We ran r²SCAN on BaPa<sub>2</sub>TiN<sub>5</sub> (Immm) and found that its bulk modulus is 189 GPa.

When ZnPdF6 (P21/c) is calculated with r²SCAN+rVV10, the bulk modulus is 38 GPa.

When MgFe<sub>2</sub>Ge<sub>2</sub> (I4/mmm) is calculated with r²SCAN, the bulk modulus is 96 GPa.

When PdGeS (Pca2<sub>1</sub>) is calculated with r²SCAN+rVV10, the bulk modulus is 125 GPa.